{"formula": "HfTiO4", "sg": "Pc", "case": "(010) surface, 4.9 Å film", "xc": "LDA", "VBM depth below vacuum [eV]": 7.98}
{"formula": "MgZnSe2", "sg": "P63mc", "case": "(10-10) surface, 10.8 Å film", "xc": "PBE", "VBM depth below vacuum [eV]": 5.78}
{"formula": "NaLaCd4P4", "sg": "P2/m", "case": "(100) surface, 14.0 Å film", "xc": "LDA", "VBM depth below vacuum [eV]": 4.55}
{"formula": "ZrSSe", "case": "sheet", "xc": "revPBE", "VBM depth below vacuum [eV]": 5.70}